First-principles data

Task: estimate the MACE-MPA-0 (machine-learned potential) result for Cu2ZnSiS4 (Pc) (-4.5% biaxial strain in the (001) plane).
Answer: energy difference ΔE with respect to the unstrained lattice 30.61 meV atom⁻¹ and direction-averaged in-plane stress σip (positive for tension) -5.731 GPa

Task: estimate the PET-OMAD-S (machine-learned potential) result for MgYAu2 (P4/mmm).
Answer: Debye temperature ΘD from the average sound velocity 210.1 K

Task: estimate the OFR2 result for hexagonal NiV5 (P63/mmc).
Answer: N(E) within ~0.4 eV of EF 1.187 states/eV per atom

Q: What does OFR2 give for monoclinic TiHfSSe3 (Pm) (under +1.5% shear between [010] and [100])?
A: The calculated bandgap is 0.00 eV.

Task: estimate the PBEsol+D3(BJ) result for chalcopyrite AlCuS2.
Answer: electron band mass 0.42 mₑ
Experimentally, AlCuS2 (I-42d) has an electron mass of 0.12 m_e (single crystal, exciton reflectivity analysis).

Task: estimate the r2SCAN+SOC result for tetragonal ScPTe (P4/nmm).
Answer: E_form -1.09 eV per atom

Task: estimate the PBEsol result for rhombohedral ZrHf5Se3 (R3).
Answer: bulk modulus B 124 GPa

Q: What does HSE06 give for LaRhGa4Si2 (P4/mmm)?
A: The atomic volume is 18.3 A^3/atom.

Q: What does PBEsol give for GdCuO3 (R-3c)?
A: The atomic volume is 10.7 A^3/atom.

Q: What does PET-OMAD-S (machine-learned potential) give for CdIn2SiO6 (R3) (+4.5% uniaxial strain along [0001], other dimensions held)?
A: The energy difference ΔE with respect to the unstrained lattice is 16.88 meV atom⁻¹ and the longitudinal stress in uniaxial tension (+) or compression (−) is 10.32 GPa.

Q: What does LDA give for Hf3Cu (Pm-3m) (remark: doubtful)?
A: The N(E) within ~0.2 eV of EF is 1.323 states/eV per atom and the Fermi velocity averaged over the Fermi surface is 2.543 10⁵ m/s.

Task: estimate the HSE06 result for Ca4H6BrCl (C2/m).
Answer: calculated direct band gap 2.800 eV